We ran PBEsol on rescaled r²SCAN geometries on one P atom captured by the Al monovacancy in Ni$_{3}$Al [Pm$\bar{3}$m, #221] (vacancy creation plus P insertion beside 12 Ni, PH$_{3}$ dissociating to supply P and give off H$_{2}$, removed Al at the pure element's chemical potential) (remark: not checked against measurements; run without spin, though r2SCAN would give the crystal moments) and found that its energy of solution ΔE$_{sol}$ (ZPE not included) is 0.15 eV and its zero-point-corrected dissolution energy (zero-point term from r²SCAN) is -0.06 eV.

We ran r²SCAN on a substitutional Os impurity at the N site (Os$_{N}$) in Ta$_{4}$N$_{5}$ [I4/m, #87] (most stable of the symmetry-inequivalent sites) (remark: not checked against measurements) and found that its E$_{sol}$(Os) vs. bulk Os and N$_{2}$ is 5.25 eV.

When interstitial Au (Au$_{i}$) in WC [P$\bar{6}$m2, #187] is calculated with r²SCAN (remark: not checked against measurements; it pushes an atom of C off its site), the dissolution energy of Au, referenced to bulk Au is 13.70 eV.

When a single interstitial Bi atom in a-MoN (largest-void insertion with ionic relaxation, mean of the per-site values) is calculated with r²SCAN (remark: not checked against measurements; a learned potential made the glass; the glass settled further at some sites), the E$_{sol}$ (ref. bulk Bi) is 2.19 eV.

We ran PBEsol on rescaled r²SCAN geometries on interstitial Br (Br$_{i}$) in Ti$_{5}$Si$_{3}$ [P6$_{3}$/mcm, #193] (Br absorbed from Br$_{2}$ gas into its preferred site, coordinated to 6 Ti) (remark: not checked against measurements) and found that its energy of solution ΔE$_{sol}$ (ZPE not included) is -0.63 eV and its zero-point-corrected dissolution energy (zero-point term from r²SCAN) is -0.60 eV.

When a substitutional Pt dopant (Pt$_{Zr}$) in Zr [P6$_{3}$/mmc, #194] is calculated with r²SCAN (remark: not checked against measurements), the dissolution energy of Pt, referenced to bulk Pt is -1.24 eV.

When Y on Nb's site in NbN [P-6m2] (rich limits set by the pure elements or spontaneous vacancies, ignoring other compounds) is calculated with optB86b-vdW on r²SCAN geometries (remark: not checked against measurements), the defect formation energy of dissolved Y, Nb-rich chemical potentials, bulk Y reference is 1.12 eV and the defect formation energy of dissolved Y, N-rich chemical potentials, bulk Y reference is -1.56 eV.

When an extra Sb atom in organosilicate glass (SiCOH) with one methyl group to three Si (charge 0 e, most stable site in each amorphous cell, cell-averaged) is calculated with DD-PBE0 on r²SCAN geometries (remark: not checked against measurements; the glass is a bond-switching model), the E$_{sol}$ (ref. free Sb atom) is -0.16 eV.

When a single interstitial Zn atom in a-ZrSiO$_{4}$ (charge state +1, E$_{F}$ at midgap, averaged over the lowest-energy site of each cell) is calculated with PBEsol on r²SCAN geometries (remark: not checked against measurements; a learned potential made the glass; charge or spin leaves the guest in some cells), the E$_{sol}$ (ref. bulk Zn) is 0.70 eV and the E$_{sol}$ (ref. free Zn atom) is -0.88 eV.

We ran optB86b-vdW on r²SCAN geometries on interstitial Al (Al$_{i}$) in RhSi [Pnma, #62] (remark: not checked against measurements; it pushes an atom of Si off its site) and found that its dissolution energy of Al, referenced to bulk Al is 1.89 eV.

We ran RPBE on r²SCAN geometries on a substitutional La impurity at the Ni site (La$_{Ni}$) in NiAl [Pm$\bar{3}$m, #221] (remark: not checked against measurements; may not be converged with the cell's size) and found that its La impurity formation energy, referenced to bulk La and bulk Ni is 5.38 eV.

When Hf on Al's site in Al [Fm-3m] is calculated with PBEsol on r²SCAN geometries (remark: not checked against measurements), the dissolution energy of Hf, referenced to bulk Hf is -0.86 eV.

We ran rev-vdW-DF2 on r²SCAN+rVV10 geometries on one Ar atom in x = 1.5 composition of a-SiOₓ modeled by Si$_{44}$O$_{66}$ (most favorable site in one cell, center to nearest glass atom 3.08 Å before insertion, shortest contact after insertion 3.14 Å for Ar–O) (remark: not checked against measurements; the glass is a bond-switching model) and found that its dissolution energy (referenced to the free gas, negative if favorable) is -0.19 eV.

We ran RPBE on r²SCAN geometries on a substitutional Sn impurity at the Ta site (Sn$_{Ta}$) in TaB$_{2}$ [P6/mmm, #191] (remark: not checked against measurements) and found that its Sn impurity formation energy, referenced to bulk Sn and bulk Ta is 6.48 eV.

When one Ne atom in glassy GeS$_{2}$ (most favorable site in one cell, center to nearest glass atom 3.33 Å before insertion, shortest contact after insertion 3.34 Å for Ne–S) is calculated with r²SCAN+rVV10 (remark: not checked against measurements; a learned potential made the glass), the dissolution energy (referenced to the free gas, negative if favorable) is -0.12 eV and the ZPE correction to the solution energy is 0.01 eV.

When La on Ti's site in RuTi [Pm-3m] is calculated with PBEsol on r²SCAN geometries (remark: not checked against measurements), the La impurity formation energy, referenced to bulk La and bulk Ti is 3.64 eV.

We ran DD-PBE0 on r²SCAN geometries on a single interstitial Fe atom in a-HfO$_{2}$ (charge state -1, E$_{F}$ at midgap, averaged over the lowest-energy site of each cell) (remark: not checked against measurements; a learned potential made the glass; charge or spin leaves the guest in some cells; the glass settled further in some cells; this method may prefer other sites) and found that its E$_{sol}$ (ref. free Fe atom) is 0.62 eV.

We ran RPBE on r²SCAN geometries on interstitial Sn (Sn$_{i}$) in TiTaN$_{2}$ [I4$_{1}$/amd, #141] (atomically ordered alloy) (remark: not checked against measurements; it pushes an atom of N off its site) and found that its dissolution energy of Sn, referenced to bulk Sn is 12.38 eV.

We ran RPBE on r²SCAN geometries on a substitutional Au impurity at the Rh site (Au$_{Rh}$) in RhAl [Pm$\bar{3}$m, #221] (chemical-potential range limited by precipitation of the pure elements or by vacancies forming spontaneously, without other compounds as competing phases) (remark: not checked against measurements) and found that its defect formation energy of dissolved Au, Rh-rich chemical potentials, bulk Au reference is 2.07 eV and its defect formation energy of dissolved Au, Al-rich chemical potentials, bulk Au reference is 0.48 eV.

When an extra Ti atom in amorphous SiOₓ with x = 1.5 (charge +2, Fermi level at mid-gap, mean over cells' lowest sites) is calculated with r²SCAN (remark: not checked against measurements; the glass is a bond-switching model; the glass settled further in some cells), the E$_{sol}$ (ref. bulk Ti) is 2.63 eV and the E$_{sol}$ (ref. free Ti atom) is -2.01 eV.

When an extra Ru atom in amorphous MgAl2O4 (charge +3, Fermi level at mid-gap, mean over cells' lowest sites) is calculated with HSE06 on r²SCAN geometries (remark: not checked against measurements; a learned potential made the glass), the E$_{sol}$ (ref. free Ru atom) is -1.49 eV.

When Sn on Al's site in V2AlC [P63/mmc] is calculated with r²SCAN (remark: not checked against measurements), the Sn impurity formation energy, referenced to bulk Sn and bulk Al is 0.60 eV.

When interstitial Ta (Ta$_{i}$) in Mo$_{3}$Si [Pm$\bar{3}$n, #223] is calculated with r²SCAN (remark: not checked against measurements; it pushes an atom of Mo off its site), the dissolution energy of Ta, referenced to bulk Ta is 7.29 eV.

We ran r²SCAN on interstitial Br (Br$_{i}$) in TiAl$_{3}$ [I4/mmm, #139] (most stable site: Br substituting for Al with the Al atom pushed out, Br with 6 Al and 3 Ti neighbours, Al atoms relaxed off their lattice sites, HBr as Br source, H$_{2}$ released) (remark: not checked against measurements) and found that its energy of solution ΔE$_{sol}$ (ZPE not included) is 5.19 eV and its solution energy E$_{sol}$ including zero-point energy is 5.19 eV.

When a substitutional In impurity at the N site (In$_{N}$) in HfN [Fm$\bar{3}$m, #225] is calculated with PBEsol on r²SCAN geometries (remark: not checked against measurements), the E$_{sol}$(In) vs. bulk In and N$_{2}$ is 11.04 eV.

When a single interstitial Ni atom in a-In$_{2}$O$_{3}$ (charge state +2, E$_{F}$ at midgap, averaged over the lowest-energy site of each cell) is calculated with r²SCAN+rVV10 on r²SCAN geometries (remark: not checked against measurements; a learned potential made the glass; charge or spin leaves the guest in some cells; an electronic state is unsure), the E$_{sol}$ (ref. bulk Ni) is -2.01 eV and the E$_{sol}$ (ref. free Ni atom) is -6.86 eV.

We ran PBEsol on r²SCAN geometries on a substitutional K impurity at the Ir site (K$_{Ir}$) in IrSi [Pnma, #62] (remark: not checked against measurements) and found that its K impurity formation energy, referenced to bulk K and bulk Ir is 5.42 eV.

We ran RPBE on r²SCAN geometries on Bi on Zr's site in ZrB2 [P6/mmm] (rich limits set by the pure elements or spontaneous vacancies, ignoring other compounds) (remark: not checked against measurements; may not be converged with the cell's size) and found that its defect formation energy of dissolved Bi, Zr-rich chemical potentials, bulk Bi reference is 7.99 eV and its defect formation energy of dissolved Bi, B-rich chemical potentials, bulk Bi reference is 5.00 eV.

When one B atom captured by the N monovacancy in V$_{2}$N [P$\bar{3}$1m, #162] (ground-state N site, CN of B = 6 V, including the cost of creating the vacancy, B delivered from B$_{2}$H$_{6}$ with H$_{2}$ evolved, N to its elemental state) is calculated with r²SCAN+rVV10 on rescaled r²SCAN geometries (remark: not checked against measurements), the energy of solution ΔE$_{sol}$ (ZPE not included) is 2.37 eV and the zero-point-corrected dissolution energy (zero-point term from r²SCAN) is 2.06 eV.

When a substitutional Mg impurity at the Ta site (Mg$_{Ta}$) in Ta$_{2}$C [P$\bar{3}$m1, #164] is calculated with r²SCAN (remark: not checked against measurements), the Mg impurity formation energy, referenced to bulk Mg and bulk Ta is 2.27 eV.

We ran RPBE on r²SCAN geometries on a substitutional Ir impurity at the Ta site (Ir$_{Ta}$) in TaN [P$\bar{6}$m2, #187] (remark: not checked against measurements; may not be converged with the cell's size) and found that its Ir impurity formation energy, referenced to bulk Ir and bulk Ta is 4.64 eV.

We ran r²SCAN+rVV10 on r²SCAN geometries on a single interstitial Ge atom in a-ZrO$_{2}$ (charge 0 e, most stable site in each amorphous cell, cell-averaged) (remark: not checked against measurements; a learned potential made the glass; charge or spin leaves the guest in some cells) and found that its E$_{sol}$ (ref. bulk Ge) is 2.20 eV and its E$_{sol}$ (ref. free Ge atom) is -1.86 eV.